{"formula": "alpha-quartz silicon dioxide", "sg": "P3_221", "case": "cadmium atom occupying a silicon lattice site (CdSi), charge +2, spin 2, about C2 symmetry, nucleus: Si with 4 O at 1.60 to 1.63 Å, 3.59 Å from the atom with the most spin, mean of 2 alike", "xc": "r2SCAN on HSE06 geometries", "remark": "a lower, rearranged state exists; the ground state is unsure; the isotropic part lacks core polarization", "²⁹Si Fermi contact term [MHz]": 1.25, "²⁹Si anisotropic hyperfine parameter b (with A∥ = a + 2b) [MHz]": -0.12}
{"formula": "diamond cubic Si", "sg": "Fd-3m", "case": "Pt on Si's site next to Sn on Si's site, charge +1, spin 1/2, about Cs symmetry, nucleus: Si with 3 Si at 2.33 to 2.36 Å and 1 Sn at 2.55 Å, 6.22 Å from the atom with the most spin", "xc": "DD-PBE0 on HSE06 geometries", "remark": "the isotropic part lacks core polarization", "²⁹Si Fermi contact term [MHz]": -9.01, "²⁹Si anisotropic hyperfine parameter b (with A∥ = a + 2b) [MHz]": -4.55}
{"formula": "zircon-type ZrSiO4", "case": "aluminum atom occupying a silicon lattice site next to a phosphorus atom occupying a silicon lattice site (AlSi–PSi), charge +1, spin 1/2, about Cs symmetry, nucleus: Si with 4 O at 1.62 to 1.63 Å, 3.54 Å from the atom with the most spin, mean of 2 alike", "xc": "r2SCAN on HSE06 geometries", "remark": "the isotropic part lacks core polarization", "²⁹Si Fermi contact term [MHz]": 1.82, "²⁹Si anisotropic hyperfine parameter b (with A∥ = a + 2b) [MHz]": -0.26}
{"formula": "4H-silicon carbide", "case": "gallium atom occupying a silicon lattice site next to a silicon antisite on the carbon site (GaSi–SiC), 4H polytype, charge 0, spin 1/2, on the hexagonal site of Si and the quasi-cubic site of C, about Cs symmetry, nucleus: Si with 3 C at 1.87 to 1.88 Å and 1 Si at 2.15 Å, 2.15 Å from the atom with the most spin, mean of 2 alike", "xc": "HSE06 hybrid DFT", "remark": "the isotropic part lacks core polarization", "²⁹Si Fermi contact term [MHz]": 6.75, "²⁹Si anisotropic hyperfine parameter b (with A∥ = a + 2b) [MHz]": -2.82}
{"formula": "β-silicon nitride", "case": "boron atom occupying a silicon lattice site next to a germanium atom occupying a silicon lattice site (BSi–GeSi), charge 0, spin 1/2, about Cs symmetry, nucleus: Si with 4 N at 1.70 to 1.81 Å, 1.81 Å from the atom with the most spin", "xc": "HSE06 hybrid DFT", "remark": "the isotropic part lacks core polarization", "²⁹Si Fermi contact term [MHz]": 25.5, "²⁹Si anisotropic hyperfine parameter b (with A∥ = a + 2b) [MHz]": 0.31}
{"formula": "zinc-blende InP", "sg": "F-43m", "case": "Si on In's site next to a vacancy of In, charge -1, spin 1/2, about C1 symmetry, nucleus: Si with 4 P at 2.24 to 2.33 Å, part of the defect, 4.98 Å from the atom with the most spin", "xc": "PBEsol on HSE06 geometries", "remark": "the isotropic part lacks core polarization", "²⁹Si Fermi contact term [MHz]": 0.68, "²⁹Si anisotropic hyperfine parameter b (with A∥ = a + 2b) [MHz]": -0.10}
{"formula": "HfZrO4", "sg": "Pc", "case": "N on O's site next to Si on Hf's site, polar orthorhombic phase, Hf and Zr in alternate (001) planes, charge 0, spin 1/2, on the O site with 2 Hf and 1 Zr at a mean 2.11 Å, about C1 symmetry, nucleus: Si with 4 O at 1.68 to 1.98 Å and 1 N at 1.83 Å, part of the defect, 1.83 Å from the atom with the most spin", "xc": "r2SCAN on HSE06 geometries", "remark": "this charge is never the stable one; the isotropic part lacks core polarization", "²⁹Si Fermi contact term [MHz]": 41.3, "²⁹Si anisotropic hyperfine parameter b (with A∥ = a + 2b) [MHz]": 0.86}
{"formula": "ZB gallium(III) arsenide", "case": "nitrogen atom occupying an arsenic lattice site next to a silicon atom occupying a gallium lattice site (NAs–SiGa), charge 0, spin 1/2, about Cs symmetry, nucleus: Si with 1 N at 1.83 Å and 3 As at 2.45 to 2.46 Å, part of the defect and with the most spin", "xc": "r2SCAN on HSE06 geometries", "remark": "this charge is never the stable one; probably depends on the cell's size; the isotropic part lacks core polarization", "²⁹Si Fermi contact term [MHz]": -330, "²⁹Si anisotropic hyperfine parameter b (with A∥ = a + 2b) [MHz]": -2.18}
{"formula": "zircon-type hafnium orthosilicate", "case": "phosphorus atom occupying a silicon lattice site next to a silicon antisite on the hafnium site (PSi–SiHf), charge 0, spin 1/2, about C1 symmetry, nucleus: Si with 3 O at 1.75 to 1.78 Å, part of the defect and with the most spin", "xc": "DD-PBE0 on HSE06 geometries", "remark": "the isotropic part lacks core polarization", "²⁹Si Fermi contact term [MHz]": -2663, "²⁹Si anisotropic hyperfine parameter b (with A∥ = a + 2b) [MHz]": -46.9}
{"formula": "zinc-blende SiGe", "case": "gold atom occupying a silicon lattice site (AuSi), an ordered alloy, charge +1, spin 1, about C1 symmetry, nucleus: Si with 4 Ge at 2.39 to 2.40 Å, 3.96 Å from the atom with the most spin", "xc": "HSE06 hybrid DFT", "remark": "the ground state is unsure; the isotropic part lacks core polarization", "²⁹Si Fermi contact term [MHz]": -3.84, "²⁹Si anisotropic hyperfine parameter b (with A∥ = a + 2b) [MHz]": -2.10}
{"formula": "sinoite (disilicon dinitride oxide)", "case": "boron atom occupying a silicon lattice site next to a nitrogen antisite on the oxygen site (BSi–NO), charge +1, spin 1/2, about C1 symmetry, nucleus: Si with 4 N at 1.66 to 1.77 Å, 1.75 Å from the atom with the most spin", "xc": "HSE06 hybrid DFT", "remark": "the isotropic part lacks core polarization", "²⁹Si Fermi contact term [MHz]": 30.1, "²⁹Si anisotropic hyperfine parameter b (with A∥ = a + 2b) [MHz]": 2.05}
{"formula": "hexagonal La2O3", "sg": "P-3m1", "case": "Si on La's site next to Sr on La's site, charge +1, spin 1/2, about C1 symmetry, nucleus: Si with 4 O at 1.65 to 1.67 Å, part of the defect, 3.4 Å from the atom with the most spin", "xc": "HSE06 hybrid DFT", "remark": "a lower, rearranged state exists; the isotropic part lacks core polarization", "²⁹Si Fermi contact term [MHz]": 2.68, "²⁹Si anisotropic hyperfine parameter b (with A∥ = a + 2b) [MHz]": -0.43}